Simulation summary

compound & space group & theory & result \\
\hline
BaCa3Pd & Pm-3m & r2SCAN & unscreened Drude plasma frequency ħω_p 2.79 eV; lowest plasmon frequency 4.43 eV; transparency window width above the plasmon energy 0.00 eV; −ε1/ε2 at 633 nm 0.63; fraction of incident sunlight absorbed by an opaque specimen 44 %; luminous transmittance T_lum for a 10 nm thin film 49 % \\
TiPdSn & P63/mmc & r2SCAN & unscreened Drude plasma frequency ħω_p 2.96 eV; lowest plasmon frequency 14.59 eV; fraction of incident sunlight absorbed by an opaque specimen 48 %; luminous transmittance T_lum for a 10 nm thin film 26 %; average interband ε₂ between 800 and 2500 nm 29 \\
TaNiCuAl & F-43m & r2SCAN & unscreened Drude plasma frequency ħω_p 4.76 eV; lowest plasmon frequency 17.06 eV; interband absorption edge 0.35 eV; fraction of incident sunlight absorbed by an opaque specimen 48 %; luminous transmittance T_lum for a 10 nm thin film 26 %; average interband ε₂ between 800 and 2500 nm 21 \\
La2MgNi2Al3 & Cm & r2SCAN & unscreened Drude plasma frequency ħω_p 3.34 eV; minimum unscreened plasma energy over polarizations 2.56 eV; lowest plasmon frequency 13.10 eV; −ε1/ε2 at 633 nm 0.04; fraction of incident sunlight absorbed by an opaque specimen 41 %; luminous transmittance T_lum for a 10 nm thin film 23 % \\